Computed values

| Crystal | Symmetry | System | measured | Functional | Remark | Surface energy per unit area [J/m²] |
|---|---|---|---|---|---|---|
| Mo2Fe(001) | Fmmm | 12.9 Å thick film | - | PBE | - | 2.9 |
| LaSbTe(100) | P4/nmm | 8.7 Å thick film | - | PBEsol | - | 0.8 |
| NiSi | Pmmn | (001) surface, 18.7 Å film | - | r2SCAN | doubtful: it includes the strain energy of another functional's geometry | 2.0 |
| L10 NiFe(110) | - | 7.0 Å thick film | - | PBE | doubtful: it includes the strain energy of another functional's geometry | 2.6 |
| CoNiSi4(11-20) | R-3m | 3.8 Å thick film | - | PBEsol | - | 1.7 |
| zinc monoarsenide(010) | Pbca | 11.0 Å thick film | - | PBEsol+U | doubtful: it includes the strain energy of another functional's geometry | 0.6 |
| PtHg2GaPb2 | R-3m | (11-20) surface, 4.7 Å film | - | PBE | - | 0.3 |
| niobium metal(111) | - | 6.6 Å thick film | Nb (Im-3m): mean surface energy = 2.1 J/m² (high temperature, near melting point) | ADP (force field) | - | 2.0 |